Simulation summary

rhombohedral CdCN2(01-12)/cubic ZnS(100) interface | r2SCAN+rVV10 with HSE06 band edges | valence band step from ZnS to CdCN2 -0.302 eV | conduction band step from ZnS to CdCN2 -0.108 eV
Pm-3m SrZrO3(100) on Fd-3m ZnGa2O4(100) | r2SCAN+rVV10 with HSE06 band edges | valence band step from ZnGa2O4 to SrZrO3 1.64 eV | conduction band step from ZnGa2O4 to SrZrO3 2.07 eV
cubic CaF2(111)/cubic BP(111)B interface | r2SCAN+rVV10 with HSE06 band edges | valence band step from BP to CaF2 -4.69 eV | conduction band step from BP to CaF2 2.85 eV
P21/m ZrS3(001) on F-43m ScNiSb(110), fit 2 | r2SCAN+rVV10 with HSE06 band edges | valence band step from ScNiSb to ZrS3 -2.03 eV | conduction band step from ScNiSb to ZrS3 -0.422 eV
cubic Li2S(111)/tetragonal Ca4P2O(101) interface | r2SCAN+rVV10 with HSE06 band edges | valence band step from Ca4P2O to Li2S -1.94 eV | conduction band step from Ca4P2O to Li2S 0.344 eV
monoclinic LaNbO4(110)/cubic Si(111) interface, lattice match 2 | r2SCAN+rVV10 with HSE06 band edges | valence band step from Si to LaNbO4 -2.22 eV | conduction band step from Si to LaNbO4 1.92 eV
Pnma GeSe(001) on Fd-3m Si(110), fit 4 | r2SCAN+rVV10 with HSE06 band edges | valence band step from Si to GeSe 0.392 eV | conduction band step from Si to GeSe 0.608 eV
cubic GaN(110)/orthorhombic MoO3(100) interface | r2SCAN+rVV10 with HSE06 band edges | valence band step from MoO3 to GaN 2.11 eV | conduction band step from MoO3 to GaN 1.91 eV